First-principles data

Formula	System	Functional	Remark	Result
the gas-phase reaction BiH2(OH) → BiH + H2O	-	transition-state theory on ωB97M-V//PBE0-D3(BJ)	not checked against measurements; the products need a change of spin	log10 of the first-order rate coefficient at the high-pressure limit, in s⁻¹, at 200 °C -4.4; log10 of the first-order rate coefficient at the high-pressure limit, in s⁻¹, at 300 °C -1.3; log10 of the first-order rate coefficient at the high-pressure limit, in s⁻¹, at 400 °C 0.9
a-InGaZnO4 (cooling rate 3 K/ps)	O atom (neighbours Ga at 1.79 Å (which has 4 O), Zn at 1.90 Å (4 O), In at 2.15 Å (6 O)), pristine, quenched model 5	HSE06 ΔSCF on r²SCAN geometries	not checked against measurements; a learned potential made the glass	O 1s core-level binding energy shift relative to the O average in the defect-free film 0.10 eV
aqueous cleavage of the Si-H bond of Si(SiH3)(NH2)(OH)-H (a cluster model of silicon with nitrogen) by HF2⁻	extra explicit waters: 3, etchant: 1 M, mechanism: associative	ωB97M-V/SMD//B3LYP-D4	this method missed its lab check; probably overstates the barrier, as another protonated group would leave first	free energy of activation ΔG_act (25 °C, max. rise from reactants or any prior minimum) 74.2 kJ/mol; log10 of the pseudo-first-order Eyring rate constant per bond in s⁻¹ at 25 °C and 1 mol/L etchant -0.2; base-10 logarithm of the second-order rate constant per bond in L/(mol·s) from the Eyring equation at 25 °C and infinite dilution 4.4
elementary step cyclo[C(CH2)CHCHCHCH]* → cyclo[C(CH)CHCHCHCH]* + H* on the Ir(211) surface	-	optB88-vdW//rev-vdW-DF2	the same calculation in rev-vdW-DF2 missed its lab check	activation energy from the adsorbed reactant 0.95 eV; apparent activation energy relative to the gas-phase reactant -2.90 eV
monoclinic hafnia	complex formed by Al on the Hf site and interstitial H (Al_Hf–H_i), charge -2, atom: Hf with 7 O at 2.07 to 2.32 Å and 1 H at 2.12 Å, 2.1 Å from the defect	r²SCAN ΔSCF	such values missed their lab check, which had only other elements; the frozen core may make Hf's shifts 10 to 20% too large	change in hafnium 4f binding energy from its perfect-crystal value -0.69 eV; initial-state contribution to the Hf 4f core-level shift relative to the perfect crystal -0.55 eV; final-state contribution to the Hf 4f core-level shift relative to the perfect crystal -0.14 eV
single Co adatom on Ru(0001) with Ni in a quarter of its top layer	-	r²SCAN+rVV10	the added element's arrangement is assumed	nearest-neighbour distance to Ru at the preferred adsorption site 2.40 angstrom; elevation above the unadsorbed surface's outermost atom at the energetically lowest site 1.75 angstrom; net atomic charge from Bader analysis at the most stable site 0.19 e; magnitude of the Hirshfeld atomic spin population N↑ − N↓ of the adatom at the minimum-energy site 2.21 μ_B
hydroxyl-terminated α-Al2O3(0001) (15.3 μ-OH/nm²)	gain peak (mostly the O-H stretch of hydrogen-bonded OH bonded to two Al and Hf; the higher in wavenumber of 2 such) in the infrared difference spectrum (after less before, reacting groups only, field normal to the surface, 20 cm-1 line width) of the step O-H* + HfCl4 → O-HfCl3* + HCl, cell covering 1.4 square nanometres	r²SCAN+rVV10	not checked against measurements; the product may have lower forms	gain in integrated IR intensity per cell, taken as that of one line of matching height 5.2 km/mol
Ta(NtBu)(NEt2)3 adsorbed on Si(111), with one H on each top Si atom	coverage 0.65 per nm², intact	r²SCAN+rVV10	-	adsorbate charge state from Bader charge analysis (net charge, electron gain negative) -0.02 e; change in vacuum level on adsorption -0.17 eV
methylated amorphous SiO2 (a model of SiOCH), with 2.8 Si-CH3 and 1.4 OH per nm², carrying the product of O-H* + Ru(cymene)(chd) → O-Ru(cymene)(chd·H)*	reaction Ru(cymene)(chd·H)* + H2 → RuH(cymene)* + chd·H2, cell footprint 1.45 nm²	ωB97M-V//r²SCAN+rVV10	not checked against measurements; a higher saddle may lie on the way; a lower path may exist; one patch of a glass that a learned potential made; the slab may have a lower form	activation energy from the adsorbed state 0.80 eV; saddle-point energy relative to the isolated reactants 0.70 eV
HfF4(100) with a single extra HfF4 formula unit	reaction Hf* + F* + H(Me2amd)(g) → Hf(Me2amd)* + HF(g) (Me2amd = N,N'-dimethylacetamidinate) at the added Hf atom (originally bonded to 6 F), simulation cell with a 1.52 nm² cross-section parallel to the surface	ωB97M-V//r²SCAN+rVV10	not checked against measurements	energy change on ligand uptake -0.67 eV
clean W(110) surface	HfCl4 adsorbed on a full inhibitor layer of pyridine (bound by pyridine → C5H4N* + ½ H2; 4.7 per nm²), less one molecule per cell,, cell footprint 1.48 nm²	optB88-vdW//r²SCAN+rVV10	not checked against measurements; the inhibitors move aside, over an unknown barrier	molecular adsorption energy (negative if bound) -2.18 eV
polar orthorhombic Hf0.5Zr0.5O2 (space group 29) with a cation-site Sn fraction of 18.8%	at zero stress, single quasirandom Hf13Zr13Sn6O64 supercell without domain walls, tensor axes: 1 long axis, 3 along P (P = 0 in fluorite)	DFT-HSE06	not checked against measurements	stress-form piezoelectric constant (e33) -2.79 C/m²; stress-form piezoelectric constant (e31) -4.81 C/m²; stress-form piezoelectric constant (e32) -2.44 C/m²; stress-form piezoelectric constant (e15) -0.80 C/m²; stress-form piezoelectric constant (e24) 0.24 C/m²